DFT results

Within DFT (PBEsol), Fe4CoPt (P2/m) is found to have a mean atomic volume of 12.0 A^3/atom.
Within HSE06 hybrid DFT, Ir2SbAsTe2 (P21) is found to have a mean atomic volume of 20.8 A^3/atom.